Calculated properties

Formula; System; Functional; Remark; Result
amorphous oxide of In and Zn in the atomic ratio 5:1; "O atom (bonded to 3 In; 3.54 Å from the defect) at interstitial H (charge -1; as H on metal; nearest metals In at 2.0 Å, In at 2.0 Å, In at 2.7 Å, In at 3.1 Å and In at 3.2 Å)"; LAK on r²SCAN geometries; "such values missed their lab check; a learned potential made the glass; usually not the lowest form at this charge; includes a lasting rearrangement of the glass"; ¹⁷O quadrupolar coupling constant C_Q 4.75 MHz
amorphous InGaZnO_x (In/Ga/Zn molar ratio 5/1/3); "O atom (bonded to 1 In, 1 Ga and 2 Zn; 3.51 Å from the defect) at an O vacancy (charge +2; the missing O was bonded to 1 Ga and 2 Zn; nearest metals Zn at 2.4 Å, Zn at 2.5 Å, Ga at 2.7 Å, In at 2.9 Å and Ga at 3.4 Å)"; LAK on r²SCAN geometries; "such values missed their lab check; a learned potential made the glass"; ¹⁷O quadrupolar coupling constant C_Q -3.85 MHz
amorphous InGaZnO_x (In/Ga/Zn molar ratio 4/1/1); "O atom (bonded to 2 In and 1 Ga; 2.47 Å from the defect) at an O vacancy holding one H (charge +1; as H on metal; the missing O was bonded to 3 In and 1 Ga; nearest metals In at 2.2 Å, In at 2.2 Å, In at 2.3 Å, Ga at 2.4 Å and In at 3.1 Å)"; LAK on r²SCAN geometries; "such values missed their lab check; a learned potential made the glass"; ¹⁷O quadrupolar coupling constant C_Q 5.25 MHz
amorphous InGaZnO_x (In/Ga/Zn molar ratio 1/2/1); O atom (bonded to 2 In and 2 Ga at 1.90 to 2.47 Å), melt-quench model no. 3, without defects; HSE06 on r²SCAN geometries; "such values missed their lab check; a learned potential made the glass"; ¹⁷O quadrupolar coupling constant C_Q 3.38 MHz
amorphous InGaZnO_x (In/Ga/Zn molar ratio 2/1/1); "O atom (bonded to 2 In and 2 Zn; 2.76 Å from the defect) at an O vacancy (charge +2; the missing O was bonded to 2 In, 1 Ga and 1 Zn; nearest metals Zn at 2.2 Å, Ga at 2.4 Å, In at 2.4 Å, In at 2.6 Å and Zn at 3.5 Å)"; HSE06 on r²SCAN geometries; "such values missed their lab check; a learned potential made the glass"; ¹⁷O quadrupolar coupling constant C_Q 1.80 MHz
amorphous InGaZnO4 of low density (5.24 g/cm³); O atom (bonded to 1 In and 2 Ga at 1.85 to 2.18 Å), defect-free, quenched sample 3; r²SCAN with semicore states; "such values missed their lab check; a learned potential made the glass"; ¹⁷O quadrupolar coupling constant C_Q 4.33 MHz
amorphous InGaZnO_x (In/Ga/Zn molar ratio 1/1/4); O atom (bonded to 1 In, 1 Ga and 1 Zn at 1.82 to 2.16 Å), melt-quench model no. 3, without defects; r2SCAN; "such values missed their lab check; a learned potential made the glass; the sign means little, as η is near 1"; "¹⁷O quadrupolar coupling constant C_Q 4.84 MHz; EFG asymmetry parameter η 0.91"
amorphous InGaZnO_x (In/Ga/Zn molar ratio 2/3/1); "O atom (bonded to 1 In, 2 Ga and 1 Zn; to 1 In, 1 Ga and 1 Zn without the defect; 3.50 Å from the defect) at an O vacancy holding one H (charge +1; as H on metal; the missing O was bonded to 1 In, 2 Ga and 1 Zn; nearest metals Ga at 2.0 Å, Ga at 2.2 Å, Zn at 2.2 Å, In at 2.6 Å and Ga at 2.9 Å)"; HSE06 on r²SCAN geometries; "such values missed their lab check; a learned potential made the glass; includes a lasting rearrangement of the glass; the sign means little, as η is near 1"; ¹⁷O quadrupolar coupling constant C_Q -2.81 MHz
amorphous In-Ga oxide (In:Ga = 1:1); "O atom (bonded to 1 In and 2 Ga; 3.05 Å from the defect) (the higher in coupling of 2 such) at an O vacancy (charge +2; the missing O was bonded to 1 In and 2 Ga; nearest metals In at 2.1 Å, Ga at 2.2 Å, Ga at 2.3 Å, Ga at 2.7 Å and Ga at 3.2 Å)"; LAK on r²SCAN geometries; "such values missed their lab check; a learned potential made the glass; includes a lasting rearrangement of the glass"; ¹⁷O quadrupolar coupling constant C_Q 6.21 MHz
amorphous In-Ga-Zn oxide (In:Ga:Zn = 3:1:2); "O atom (bonded to 3 In and 1 Zn; 3.50 Å from the defect) at interstitial H (charge -1; as H on metal; nearest metals In at 1.8 Å, Zn at 1.8 Å, In at 2.8 Å, Zn at 2.8 Å and Zn at 3.0 Å)"; r2SCAN; "such values missed their lab check; a learned potential made the glass; usually not the lowest form at this charge; includes a lasting rearrangement of the glass"; "¹⁷O quadrupolar coupling constant C_Q 1.43 MHz; EFG asymmetry parameter η 0.73"
amorphous InGaZnO_x (In/Ga/Zn molar ratio 3/1/1); "O atom (bonded to 4 In; 3.78 Å from the defect) at interstitial H (charge -1; as H on metal; nearest metals In at 1.8 Å, Zn at 1.9 Å, Ga at 2.7 Å, In at 2.9 Å and In at 3.3 Å)"; r2SCAN; "such values missed their lab check; a learned potential made the glass; usually not the lowest form at this charge"; "¹⁷O quadrupolar coupling constant C_Q -1.69 MHz; EFG asymmetry parameter η 0.84"
amorphous oxide of In and Ga in the atomic ratio 2:1; O atom (bonded to 2 In and 1 Ga at 1.81 to 2.18 Å), melt-quench model no. 1, without defects; HSE06 on r²SCAN geometries; "such values missed their lab check; a learned potential made the glass"; ¹⁷O quadrupolar coupling constant C_Q 5.15 MHz